DFT results

YCuSe2 (#12), on the lattice of ScCuSe2 by SCAN0 -> calculated band-gap energy 2.36 eV
La2AgAuIn2Ga4 (#5), +0.8% biaxial strain in the (001) plane by HSE06 hybrid DFT -> calculated band-gap energy 0.00 eV
ZrSn2S3Se3 (#146) by HISS -> calculated band-gap energy 1.38 eV
Ca2CN2Cl2 (#12) by HSE06 hybrid DFT -> calculated band-gap energy 6.00 eV
WGeSi (I4mm) by r2SCAN meta-GGA -> calculated band-gap energy 0.00 eV
Ca3SeC3 (#187), +2% biaxial strain in the (0001) plane, other dimensions held by GLLB-SC -> calculated band-gap energy 2.71 eV
RbIr2As2 (I4/mmm) by HSE06 hybrid DFT -> calculated band-gap energy 0.00 eV
Na3In3SeS5 (P31m), at 1 GPa by evGW0@r2SCAN -> calculated band-gap energy 3.25 eV
RuPd2NiGe2 (#115) by HISS -> calculated band-gap energy 0.00 eV
ordered PtSe0.75S1.25 (#6) by r2SCAN+D3(BJ) -> calculated band-gap energy 0.64 eV
CdHg3Te4 (P-4m2) by PBEsol+D3(BJ) -> calculated band-gap energy 0.00 eV
NbAl2 (P2/m) by GGA-PBEsol -> calculated band-gap energy 0.00 eV